At the r2SCAN level, a Zn atom (bonded to 4 O; 3.66 Å from the defect) at interstitial H (charge -1; as a hydroxyl; nearest metals Ga at 2.5 Å, Zn at 2.7 Å, In at 2.8 Å, In at 3.1 Å and In at 3.1 Å) in amorphous InGaZnO4 of low density (4.75 g/cm³) (remark: not checked against measurements; a learned potential made the glass; metals trap two of the electrons, and in HSE06 such forms are almost never as stable as charge +1; includes a lasting rearrangement of the glass; without the cell's charged background, about 0.2 eV higher per unit of positive charge; with the core hole its sign may differ) shows an initial-state Zn 1s binding-energy shift (relative to its element's mean in the defect-free film) of 0.64 eV and an initial-state Zn 1s binding-energy shift (relative to the same atom without the defect) of 0.38 eV.
At the r2SCAN+rVV10 level, the etch step (*O)2SiF2 + CHF3(g) → (*O)SiF3 + *OCHF2 (CHF3 breaking the Si-O back bond; once the site has reacted with 1 HF) on α-cristobalite SiO₂(101) at a single-silanol coverage of 4.9 groups/nm² (periodic slab with a lateral area of 1.63 nm²) (remark: not checked against measurements) shows an adsorption energy before reaction (negative if bound) of -0.30 eV, a reaction energy (from the separated reactants to the product) of -0.09 eV and a reaction energy (from the separated reactants to the product, at the best site found) of -0.21 eV.